Computed values

Mn3Pb (P63/mmc)
functional: PBEsol
elastic constant C13: 96.58 GPa
elastic constant C33: 271.6 GPa
elastic constant C44: 61.07 GPa
largest spin moment on one atom: 1.608 μB
Poisson's ratio (Hill average): 0.307
longitudinal speed of sound in a polycrystal: 4.390 km/s

Ba3AlO (Pm-3m), lattice parameters set to Ca3AlO values
functional: PBEsol
density of states within about 0.2 eV of the Fermi level: 0.771 states/eV per atom
Drude plasma energy (mean over directions): 5.119 eV
resistivity times mean free path, ρλ (mean over directions): 10.78 10⁻¹⁶ Ω m²

CsNa2Bi (Pmmn), -1% uniaxial strain along [010]
functional: MACE-MPA-0 (machine-learned potential)
energy relative to the unstrained cell: 0.126 meV/atom
uniaxial stress, positive in tension: -0.104 GPa

chalcopyrite CdGeAs2, ε_[110] = -1.5%, uniaxial
functional: PBEsol
energy relative to the unstrained cell: 1.389 meV/atom
uniaxial stress, positive in tension: -1.195 GPa

Ag2AlBTeSe3 (P1)
functional: PET-OMAD-S (machine-learned potential)
volume: 22.4 Å³/atom

Sn3P4 (P-43m)
functional: PBEsol
lowest optical phonon at the zone centre (negative if imaginary): 72.04 cm⁻¹

Rb3Na2I5 (Immm)
functional: MACE-MPA-0 (machine-learned potential)
formation energy: -1.50 eV/atom

Sc3Y2Al2N7 (R-3m)
functional: PBEsol
elastic constant C44: 129.6 GPa
Poisson's ratio (Hill average): 0.239
longitudinal speed of sound in a polycrystal: 8.759 km/s
transverse speed of sound in a polycrystal: 5.132 km/s
elastic Debye temperature: 756.6 K

Ta4TiVN6 (P-6)
functional: PBEsol
bulk modulus: 308 GPa

KAgO2 (C2/m)
functional: r2SCAN
hole mass (harmonic mean over directions): 1.788 m_e

GaAl2As3 (C2221)
functional: r2SCAN
lowest optical phonon at the zone centre (negative if imaginary): 82.25 cm⁻¹
mean lattice thermal conductivity at 300 K: 38.40 W/(m K)
mean lattice thermal conductivity at 300 K with a single isotope of each element: 38.93 W/(m K)

Hf3C2N (P-3m1), shear strain of +5.4% between the [0001] and [1-100] directions
functional: SevenNet-0 (machine-learned potential)
remark: without LO-TO splitting
highest zone-center phonon: 620 cm-1